DFT results

| Crystal | Method | Remark | Result |
|---|---|---|---|
| β-Mg2Si(110) on orthorhombic BaSiN2(010) | r2SCAN+rVV10 with HSE06 band edges | - | valence band offset (Mg2Si relative to BaSiN2) 1.30 eV; conduction band offset (Mg2Si relative to BaSiN2) -2.30 eV |
| orthorhombic AuSn4(010)/hexagonal CdS(10-10) | r2SCAN+rVV10 | this method failed a lab check: work of separation | work per unit area to separate the interface into two free surfaces 0.614 J/m2 |
| rhombohedral NdAlO3(11-20)/tetragonal Ba3SiO5(112) | r2SCAN+rVV10 | - | work per unit area to separate the interface into two free surfaces 0.720 J/m2; shortest interatomic distance across the interface 2.30 Å; interface dipole Δ 2.55 eV |
| tetragonal Mo5Ge3(101)/rhombohedral ZnSnF6(01-12) | r2SCAN+rVV10 | this method failed a lab check: work of separation | work per unit area to separate the interface into two free surfaces 1.36 J/m2 |
| GaSb0.4375As0.5625/AlP heterojunction (substrate: Al0.0625Ga0.9375As(001)) | HSE06 + SOC | - | conduction band offset (AlP relative to GaSb0.4375As0.5625) -0.508 eV; valence band offset (GaSb0.4375As0.5625 relative to AlP) 1.52 eV; calculated band gap E_g of GaSb0.4375As0.5625 0.868 eV; calculated band gap E_g of AlP 1.88 eV |
| B1 NaI(110) on monoclinic B4C(010) | r2SCAN+rVV10 with HSE06 band edges | - | valence band offset (NaI relative to B4C) -0.630 eV; conduction band offset (NaI relative to B4C) 0.0549 eV |
| Fm-3m BaF2(110) on P-4m2 CdZnTe2(100) [zincblende (110)] | r2SCAN+rVV10 with HSE06 band edges | - | valence band offset (BaF2 relative to CdZnTe2) -4.44 eV; conduction band offset (BaF2 relative to CdZnTe2) 2.87 eV |
| Al0.5625In0.4375As/GaSb0.9375As0.0625 heterojunction (substrate: InP(001)) | HSE06 + SOC | - | conduction band offset (GaSb0.9375As0.0625 relative to Al0.5625In0.4375As) 0.275 eV; valence band offset (Al0.5625In0.4375As relative to GaSb0.9375As0.0625) -1.11 eV; calculated band gap E_g of Al0.5625In0.4375As 1.53 eV; calculated band gap E_g of GaSb0.9375As0.0625 0.688 eV |
| cubic SrF2(110) on rhombohedral BiFeO3(11-20) | r2SCAN+rVV10 with HSE06 band edges | - | valence band offset (SrF2 relative to BiFeO3) -3.44 eV; conduction band offset (SrF2 relative to BiFeO3) 2.25 eV |
| cubic CdTe(111)B on SnSe(100) (Pnma) | r2SCAN+rVV10 with HSE06 band edges | - | valence band offset (CdTe relative to SnSe) -1.24 eV; conduction band offset (CdTe relative to SnSe) -0.927 eV |
| cubic AlAs(110) on perovskite CaSnO3(001) | r2SCAN+rVV10 with HSE06 band edges | - | valence band offset (AlAs relative to CaSnO3) 2.95 eV; conduction band offset (AlAs relative to CaSnO3) 0.726 eV |
| R-3m B(10-11) on P-3m1 SrMg2As2(0001) | r2SCAN+rVV10 | - | work per unit area to separate the interface into two free surfaces 1.53 J/m2; shortest interatomic distance across the interface 2.20 Å; interface dipole Δ 1.71 eV |